Calculated properties

With PBEsol, we obtain for a (11-20)-oriented Cd3S2Se surface (No. 164) (t_film = 3.9 Å) an ionization energy of 5.32 eV.
With LDA, we obtain for the (010) surface plane of tin silicide (SnSi5) (No. 44) (slab thickness 11.9 Å, H-passivated) an ionization energy of 4.35 eV.
Calculations on a neutral Mo monovacancy (next to 3 S and 3 Te) in a sheet of Mo3S4Te2 (cell size N_atoms = 27) with HSE06 (remark: doubtful) yield an ionization energy of 4.67 eV.
Calculations on a (110)-oriented zincblende tin carbide surface (slab thickness 8.9 Å, H-passivated) with PBE0@PBE yield an ionization energy of 5.30 eV.
Calculations on the (11-20) surface plane of indium aluminum arsenide (InAl2As3) (No. 156) (t_film = 4.1 Å) with r2SCAN yield an ionization energy of 5.76 eV.
Calculations on a 2D form of germanium(IV) sulfide (No. 137) (2L) with HSE06@PBE yield an ionization energy of 6.33 eV.
With r2SCAN+rVV10, we obtain for a 2D form of antimony sulfide (No. 166) (1-layer-thick film) an ionization energy of 5.98 eV.
With PBE, we obtain for the (010) surface of KSb (P21/c) (10.6 Å film) an ionization energy of 3.14 eV.
With PBEsol, we obtain for the (110) surface of Zn2SO (P4/mmm) (7.1 Å film) an ionization energy of 5.20 eV.
Calculations on the (0001) surface of ilmenite-type LiNbO3 (R-3) (14.2 Å film) with PBEsol yield an ionization energy of 6.72 eV.
Calculations on the (11-20) surface of MnZn4Se5 (R3m) (6.1 Å film) with r2SCAN yield an ionization energy of 5.49 eV.
With r2SCAN+D3(BJ), we obtain for a (100)-oriented BiCl2CuS surface (No. 63) (t_film = 4.0 Å) an ionization energy of 6.21 eV.
With PBE, we obtain for the (010) surface of TaVO5 (P21/m) (5.6 Å film) an ionization energy of 6.91 eV.
Calculations on a (001)-oriented calcium acetylide surface (No. 139) (t_film = 15.8 Å) with PBEsol yield an ionization energy of 6.08 eV.
With r2SCAN, we obtain for the (111) surface of Rb2PtI6 (Fm-3m) (12.9 Å film) an ionization energy of 5.72 eV.
Calculations on a (11-20)-oriented BInPSb surface (No. 156) (t_film = 3.9 Å) with PBE+D3 yield an ionization energy of 4.99 eV.
Calculations on a (100)-oriented ordered PbS0.5Se0.5 surface (No. 129) (t_film = 4.3 Å) with HSE06@PBE yield an ionization energy of 5.23 eV.
Calculations on the (100) surface plane of magnesium zinc oxide (Mg2ZnO3) (No. 12) (t_film = 12.8 Å) with HSE06@PBE yield an ionization energy of 6.57 eV.
Calculations on the (010) surface of Sc3InN4 (C2/m) (8.0 Å film) with PBE yield an ionization energy of 3.78 eV.
With PBEsol, we obtain for the (100) surface of orthorhombic MgGeN2 (Pna21) (5.5 Å film) an ionization energy of 4.98 eV.
With LDA, we obtain for the (010) surface of Ge2N2O (Cmc21) (8.8 Å film) an ionization energy of 6.89 eV.
With r2SCAN+D3(BJ), we obtain for a sheet of InTeI (P21/c) (2 layers) an ionization energy of 6.08 eV.
Calculations on the (010) surface of LaTaO4 (Cmc21) (7.5 Å film) with PBE yield an ionization energy of 6.31 eV.
With r2SCAN+D4, we obtain for the (110) surface of ThSiO4 (I41/amd) (10.1 Å film) an ionization energy of 7.27 eV.
With LDA, we obtain for a (111)-oriented cubic lead(II) fluoride surface (t_film = 6.9 Å) an ionization energy of 7.03 eV.
With r2SCAN+D3(BJ), we obtain for a sheet of γ-GaSe (R3m) (2 layers) an ionization energy of 5.72 eV. As measured, GaSe (phase not stated) has an ionisation energy of 5.4 eV.
With optB86b-vdW, we obtain for a 2D form of As2PbSi (No. 160) (1-layer-thick film) (remark: doubtful) an ionization energy of 3.94 eV.
Calculations on the (110) surface of zinc-blende InSb (F-43m) (13.8 Å film) with LDA yield an ionization energy of 4.61 eV. In experiments on it, the ionisation energy is 4.77 eV (single crystal, (110) face, 300 K, p-type, 5e14 cm-3, photoelectric emission).
With PBE, we obtain for the (11-20) surface of wurtzite AlAs (P63mc) (8.1 Å film) an ionization energy of 5.50 eV. In experiments on AlAs (F-43m), the ionisation energy is 6 eV.
Calculations on a (110)-oriented cubic thallium(I) iodide surface (t_film = 8.9 Å) with LDA yield an ionization energy of 5.57 eV. In the lab, TlI (Cmcm) shows an ionisation energy of 5.6 eV (photoelectric emission).
With r2SCAN+rVV10, we obtain for a 2D form of tin hydride (Sn2H) an ionization energy of 4.71 eV.
With r2SCAN+D3(BJ), we obtain for the (001) surface of Ag2CO3 (P21/m) (14.8 Å film) an ionization energy of 6.47 eV.